| compound | space group | method | calculated least direct gap [eV] | density [g/cm³] | energy above competing phases [meV/atom] |
|---|---|---|---|---|---|
| tetragonal BaP2F12 | P-4m2 | HSE06+D3 | 10.09 | 3.10 | 7 |